crystal	system	theory	remark	adsorption energy (negative if bound) [eV]
SiPh(OMe)3 adsorbed on α-cristobalite SiO2(101) with 4.9 single silanols per nm²	molecularly adsorbed at 0.61 per nm²	r2SCAN+rVV10	this method missed its lab check	-1.12
hexafluorobutadiene adsorbed on Si(100)-(2×1), with one H on each dimer atom	molecularly adsorbed at 0.85 per nm²	r2SCAN+rVV10	not checked against measurements; at best metastable, as a reacted form is lower in r2SCAN+rVV10	-0.32
AlCl3 adsorbed on hydroxylated monoclinic HfO2(-111), with 2.3 terminal OH, 2.3 bridging OH and 2.3 H2O per nm²	coverage 0.76 per nm², intact	RPA@PBEsol//r2SCAN+rVV10	not checked against measurements; counts from the monomer, though the vapour can be largely dimers; a bond of the surface opens	-2.66
SiH3(ads) on a-Al2O3, OH site density 7.2 /nm²	molecularly adsorbed at 0.90 per nm²	rev-vdW-DF2//r2SCAN+rVV10	not checked against measurements; one small patch, and a learned potential made the glass; the surface is metastable, as it has a lower form	-0.64